Calculated properties

When lithium iodide (LiI2) [P4_2/mnm, No. 136] is calculated with r²SCAN+rVV10, the density is 4.42 g/cm³, the energy above competing phases is 139 meV/atom, the cohesive energy is 2.28 eV/atom and the states at Fermi level is 0.16 per eV per atom.